{"formula": "bare MgO(100) surface", "case": "surface Mg atom (bonded to H and 5 O; level with the adsorbate-free surface's top heavy atom; one of 2 alike) beside intact adsorbed SiH3(NMe2), adsorption density 0.71 nm⁻²", "xc": "r2SCAN on r2SCAN+rVV10 geometries", "Bader charge of Mg (ground state) [e]": 1.67, "Bader charge of Mg (with the core hole, counting its charge) [e]": 2.25}
{"formula": "F-43m AlP host with carbon incorporated at 1.56% of the aluminum lattice positions (3.8×10²⁰ cm⁻³)", "case": "neutral dopants in a periodic supercell, undoped r2SCAN lattice parameters, without SOC", "xc": "TASK on r2SCAN geometries", "remark": "not checked against measurements; other states lie between the host-like edges", "computed change in the band gap on doping (between the host-like band edges) [eV]": -0.026}
{"formula": "N2O* dissociation to NO* + N* on O/Ru(0001) with 9.8 O atoms/nm²", "case": "cell cross-section 1.02 nm^2", "xc": "optB88-vdW//rev-vdW-DF2", "remark": "not checked against measurements", "reaction energy (each species adsorbed separately) [eV]": -0.87}
{"formula": "CCF3 adsorbate on Rh(100)", "xc": "rev-vdW-DF2", "net Bader charge on the adsorbate [e]": -0.58, "work function change on adsorption (one adsorbate per 1.16 nm²) [eV]": 0.36, "highest harmonic wavenumber of the adsorbate [cm-1]": 1128}
{"formula": "amorphous Ga-Zn mixed oxide with a molar Ga-to-Zn ratio of 1:1", "case": "Ga atom (with a share of the trapped electrons; neighbours O at 1.86, 1.92 and 1.96 Å; nearest metal Zn at 2.44 Å; 3.38 Å from the defect) at interstitial H (charge -1; as a hydroxyl; nearest metals Zn at 2.2 Å, Zn at 2.3 Å, Ga at 2.4 Å, Ga at 2.5 Å and Zn at 2.6 Å)", "xc": "r²SCAN", "remark": "a learned potential made the glass; metals trap two of the electrons; includes a lasting rearrangement of the glass", "gain of s electrons in the atom's sphere (relative to the same atom without the defect)": 0.11}
{"formula": "monoclinic HfO2", "sg": "P21/c", "case": "C on O's site next to Y on Hf's site, in its lowest form at each charge", "xc": "r²SCAN", "remark": "not checked against measurements", "relaxation volume (charge 0) [Å³]": 10.2}
{"formula": "bare Al(111)", "case": "band of the antisymmetric C-H stretch of CH3 bonded to Si (the lower in wavenumber of 2 such; 4 modes per cell) at the reacting site after the step SiMe3(NMe2) → SiMe3* + NMe2*, 1.1 nm² cell", "xc": "GGA-PBEsol", "remark": "the product may have lower forms", "mean length of the stretching bonds [Å]": 1.105}
{"formula": "hexagonal GaN", "case": "O-on-N substitution adjacent to a Li-on-Ga substitution, spin magnetic moments of 2 and 1 μB in charge states +1 and 0, respectively", "xc": "HSE06", "remark": "such energies were too low in their lab check", "vertical emission energy if radiative (electron capture at charge +1) [eV]": 2.40, "vertical photoionization energy (hole release from charge +1) [eV]": 0.81}
{"formula": "gas-phase reaction of Pt(CH3)2(cod) and SiH2Cl2 yielding PtH(CH3)(cod) and SiHCl2CH3", "case": "cod: 1,5-cyclooctadiene", "xc": "r2SCAN-D4//ωB97X-D3(BJ)", "remark": "not checked against measurements; part of the path wasn't followed, so the barrier may be higher", "transition-state enthalpy at 298 K (relative to the separated reactants, singlet path, step 1 of 2) [kJ/mol]": 46.0}
{"formula": "hexagonal La2O3", "case": "Ag-on-La substitution, under the most favourable growth conditions for the dopant, Δμ_Ag = 0 eV and Δμ_La = -7.53 eV relative to the elemental phases", "xc": "r2SCAN with HSE06 band edges", "remark": "a lower state may be missing; not checked against measurements", "formation energy with Fermi level at valence band top (charge -3) [eV]": 10.74, "formation energy with Fermi level at valence band top (charge -4) [eV]": 14.81}
{"formula": "InAlP2 (P-4m2) with Be on 3.12% of the Al sites (3.4×10²⁰ cm⁻³)", "case": "ordered alloy, periodic array of neutral dopants, at the undoped r2SCAN lattice", "xc": "r²SCAN", "remark": "not checked against measurements", "change from spin-orbit coupling in the Fermi level's depth in the band (undoped host with as many holes in rigid bands) [eV]": 0.024}
{"formula": "IrH(PF3)4* on PF3-precovered Ir(111), 1.9 PF3 nm⁻²", "case": "cell cross-section 1.61 nm^2", "xc": "rev-vdW-DF2", "remark": "an adsorbed state may be short-lived; only a state on top of the layer, and a chemisorbed one may have been missed", "net Bader charge on the adsorbate [e]": -0.10, "work function change on adsorption [eV]": -0.15, "highest harmonic wavenumber of the adsorbate [cm-1]": 1973}
{"formula": "reaction Al(CH3CH(CH2)CH3)I* → Al(CH3CH(CH2)CH3)* + I* on Al/Cu-terminated η2-CuAl(001) (axes b < c < a)", "xc": "rev-vdW-DF2", "remark": "this method puts whole depositions too far uphill", "reaction energy (each species adsorbed separately) [eV]": -0.07}
{"formula": "tetragonal P42/nmc HfO2 with Mg substituting 6.25% of the cation sites and charge-compensating vacancies on 3.12% of the O sites", "case": "coherent with the (001) plane of the polar phase at -2% biaxial strain, in its own most stable orientation, one SQS supercell (Hf30Mg2O62)", "xc": "r2SCAN+rVV10", "remark": "the tetragonal cell is distorted, and is tetragonal only on average", "effective coordination number of Mg": 4.9, "mean bond length of Mg [Å]": 2.032, "effective coordination number of Hf": 6.6, "mean bond length of Hf [Å]": 2.125, "effective coordination number of O": 3.4, "mean bond length of O [Å]": 2.122}
{"formula": "HfSiO4", "sg": "I41/amd, No. 141", "case": "Ni-on-Hf substitution, charge 0, spin 1, about C1 symmetry, nucleus: O with 1 Si at 1.61 Å, 1 Ni at 2.05 Å and 1 Hf at 2.21 Å, 2.05 Å from the atom with the most spin", "xc": "r2SCAN on HSE06 geometries", "remark": "in a test radical the isotropic part was over 25% off the all-electron value", "isotropic ¹⁷O hyperfine coupling a [MHz]": -26.3, "axial ¹⁷O hyperfine coupling b (A∥ = a + 2b) [MHz]": -4.06}
{"formula": "wurtzite AlN", "case": "Pt-on-Al substitution, charge -1, spin 1, about Cs symmetry, nucleus: N with 3 Al at 1.82 to 1.85 Å and 1 Pt at 2.17 Å, 2.17 Å from the atom with the most spin, mean of 2 alike", "xc": "HSE06", "net p spin on the atom (in its PAW sphere) [electrons]": 0.109}
{"formula": "HfZrO4", "sg": "Pc", "case": "Sr on Hf's site next to Ta on Hf's site, polar orthorhombic phase, Hf and Zr in alternate (001) planes, charge 0, spin 1/2, about C1 symmetry, nucleus: Zr with 7 O at 2.01 to 2.33 Å, 2.1 Å from the atom with the most spin", "xc": "HSE06", "remark": "this charge is never the stable one; the isotropic part lacks core polarization", "axial ⁹¹Zr hyperfine coupling b (A∥ = a + 2b) [MHz]": 0.87}
{"formula": "an O vacancy near the interface of SiO2 on relaxed Si0.5Ge0.5(001)", "case": "0.0 Å into the amorphous SiO2 from interface 1, at a site bonded to 2 Si", "xc": "HSE06", "remark": "one site in one model; one charge is only metastable; this method missed its lab check; includes rebonding", "vertical level above valence band of Si0.5Ge0.5 (charge -1 to 0) [eV]": 0.25, "relaxation energy after the vertical transition (charge -1 to 0) [eV]": 3.13, "mass-weighted displacement ΔQ between the charge states (0/-1) [amu^½ Å]": 9.9}
{"formula": "decomposition of chemisorbed or physisorbed Al(CH3)2ClF to surface-bound Al(CH3)2Cl and F on Al/Ru-terminated RuAl(110)", "xc": "optB88-vdW//rev-vdW-DF2", "remark": "this method puts whole depositions too far uphill; an adsorbate has partly split", "reaction energy (each species adsorbed separately) [eV]": 0.13}
{"formula": "C", "sg": "Fd-3m, No. 227", "case": "Pt substitutional, ground-state configuration in each charge state", "xc": "DD-r2SCAN", "remark": "the spin is unsure", "transition level above valence band (0/-1) [eV]": 3.85, "pressure coefficient of the transition level's height above the valence band (0/-1) [meV/GPa]": 5, "pressure coefficient of the transition level's depth below the conduction band (0/-1) [meV/GPa]": 0}
{"formula": "AlRh", "sg": "Pm-3m, No. 221", "case": "vanadium-on-Rh substitution", "xc": "r²SCAN", "remark": "not checked against measurements", "solution energy (against bulk V and bulk Rh) [eV]": 1.83}
{"formula": "amorphous InGaZnO4 with a surface OH density of 6.9 nm⁻²", "case": "band of the O-C stretch of CH bonded to two C and O (mixed with the C-C stretch of CH3 bonded to C; one mode per cell) at the reacting site after the step O-AlMe(OiPr)* + H2O → O-Al(OH)(OiPr)* + CH4 (earlier: AlMe2(OiPr) monomer binds at O-H and loses Me as CH4), supercell cross-section 1.2 nm²", "xc": "GGA-PBEsol", "remark": "such values missed their lab check in r2SCAN+rVV10; one small patch, and a learned potential made the glass; the product may have lower forms", "harmonic wavenumber [cm-1]": 944}
{"formula": "NiSi2", "sg": "Fm-3m, No. 225", "case": "nitrogen trapped by the nickel vacancy", "xc": "RPBE on rescaled r2SCAN geometries", "remark": "not checked against measurements", "log10 of the vacancies per host atom needed to trap half of the N (100 °C)": -15.0, "log10 of the vacancies per host atom needed to trap half of the N (400 °C)": -8.5, "log10 of the vacancies per host atom needed to trap half of the N (800 °C)": -5.5}
{"formula": "AlOs", "sg": "Pm-3m, No. 221", "case": "vanadium diffusing by the vacancy mechanism, from substitutional V on the Os sublattice plus an Os vacancy, the most stable pair having V on an Al site", "xc": "optB86b-vdW on r2SCAN geometries", "remark": "not checked against measurements; the host rearranges differently round the pair and the lone vacancy", "solute-vacancy binding energy (positive if they attract) [eV]": 0.61}
{"formula": "α-cristobalite SiO2(101) with 4.9 single silanols per nm²", "case": "band of the Si-O stretch of OH bonded to Si (the lower in wavenumber of 2 such; one mode per cell) at the reacting site after the step O-Ru(EtCp)* + N2H4 → O-Ru(NHNH2)* + EtCpH (earlier: Ru(EtCp)(dmpd) binds at O-H and loses dmpd as Hdmpd; dmpd = 2,4-dimethylpentadienyl), 1.6 nm² cell", "xc": "r2SCAN+rVV10", "remark": "such values missed their lab check in r2SCAN+rVV10; the product may have lower forms", "harmonic wavenumber [cm-1]": 921, "harmonic wavenumber with D in place of H [cm-1]": 921}
{"formula": "vanadium solute at the Σ3[1-10](112) symmetrical tilt grain boundary in body-centered cubic molybdenum", "case": "Mo substitutional site, 1.4 Å off the boundary plane, 1 solute/0.73 nm²", "xc": "r²SCAN", "remark": "this method missed its lab check", "segregation energy from a substitutional site in bulk Mo (negative if bound) [eV]": 0.15}
{"formula": "NbI5 adsorbed on Si-terminated NbSi2(10-12) precovered with 5.2 I per nm²", "case": "1.53 nm² cell", "xc": "optB88-vdW//rev-vdW-DF2", "remark": "the same calculation in rev-vdW-DF2 missed its lab check on clean surfaces; it may split as it lands; an adsorbed state may be short-lived; it binds differently on the clean surface", "change in adsorption energy from the clean surface (positive if weaker) [eV]": 2.04}
{"formula": "initially unpassivated silicon (111), 2×2 adatom model with rest atoms, after adsorbing 15.6 bromine atoms per nm²", "case": "1.53 nm^2 surface supercell", "xc": "r2SCAN+rVV10", "remark": "a rebuilt layer, which a real surface needn't reach", "mean Bader charge before the modification (lifted surface Si bonded to 2 Br of the added atoms) [e]": 0.13, "mean Bader charge after the modification (lifted surface Si bonded to 2 Br of the added atoms) [e]": 1.33, "mean length of the intact back bonds to Si before the modification (lifted surface Si bonded to 2 Br of the added atoms) [Å]": 2.470, "mean length of the intact back bonds to Si after the modification (lifted surface Si bonded to 2 Br of the added atoms) [Å]": 2.438}
{"formula": "reaction of adsorbed Ni(tmeda)Cl2 with adsorbed AlCl3 to give adsorbed Ni(tmeda)Cl and adsorbed AlCl4 on Al-terminated NiAl(100)", "case": "tmeda: tetramethylethylenediamine", "xc": "harmonic transition-state theory on rev-vdW-DF2", "remark": "this method missed its lab check on barriers", "log10 of the forward rate constant in s⁻¹ (200 °C, per site at unit coverages)": 10.0, "log10 of the forward rate constant in s⁻¹ (300 °C, per site at unit coverages)": 10.4, "log10 of the forward rate constant in s⁻¹ (400 °C, per site at unit coverages)": 10.7, "log10 of the backward rate constant in s⁻¹ (300 °C, per site at unit coverages)": 11.4}
{"formula": "4H-SiC", "case": "Ru-on-Si substitution, 4H polytype, charge +1, spin 1/2, on the hexagonal site of Si, about C1 symmetry, nucleus: Si with 4 C at 1.87 to 1.92 Å, 3.1 Å from the atom with the most spin", "xc": "HSE06", "remark": "sensitive to the k-mesh; the isotropic part lacks core polarization", "isotropic ²⁹Si hyperfine coupling a [MHz]": -31.4, "axial ²⁹Si hyperfine coupling b (A∥ = a + 2b) [MHz]": -4.00}
{"formula": "amorphous GeSe", "case": "reaction Ge-Se + CH3OH → Ge-OCH3 + H-Se of one molecule with one Ge-Se bond, at one 2.41 Å bond picked for a low transition state and for a low product, with the attacked Ge bonded to 1 Se and 3 Ge, and the leaving Se to 2 Ge at an angle of 113° to the bond", "xc": "r2SCAN+rVV10", "remark": "a learned potential made the glass", "zero-point correction to the energy of the molecule beside the bond before it reacts (relative to the free gas and the empty glass) [eV]": 0.04}
{"formula": "intermediate in the gas-phase ligand-exchange reaction PtH(CH3)(CO)2 + SiH4 → PtH2(CO)2 + SiH3CH3", "case": "singlet, containing the reactant's Pt–C bond and the product's Pt–H bond but no other reacting bond", "xc": "ωB97X-D3(BJ)", "H-Si Mayer bond order (additional bond between the two reactants)": 0.13, "total Hirshfeld charge on the first reactant's atoms [e]": 0.19}